Computed values

[r²SCAN+D4] InS in R3m: computed smallest direct gap = 1.250 eV; vs observed: InS (β, orthorhombic): smallest direct gap = 2.58 eV
[r2SCAN] Fr2Na3Cl5 in C2/m: bulk modulus = 19 GPa